Simulation summary

At the HISS level, a slab cut parallel to the (11-20) plane of CuGdO2 (about 7 Å thick (on the ordered crystal's own axes), with Co for the outermost Gd) shows a maximum spin magnetic moment on a single atom of 6.934 μB.
At the DFT-PBEsol level, β-O3Te(10-10) (5.7 Å film) shows an EA of 7.62 eV.
According to DFT-r2SCAN, tetragonal F6MoSr (I4/m, no. 87) (remark: doubtful: the average over energy may be far from the value at the Fermi level itself, and can even change the other way) has a density of states N(E) averaged over approximately E_F ± 0.2 eV of 0.973 states/eV per atom.
According to r²SCAN+SOC, Ta on the Zr site in tetragonal PtSiZr4 (P4/mcc, no. 124) (6.25% Ta) has a density of states N(E) averaged over approximately E_F ± 0.4 eV of 0.870 states/eV per atom.